β-LiAl (Fd-3m) was studied in DFT (r2SCAN), where its Al 3p projected DOS at the Fermi level (states/eV per Al atom) equals 0.13.